HSE06 gives OSe$_{2}$W [Cmme] a calculated E$_{g}$^dir of 1.53 eV.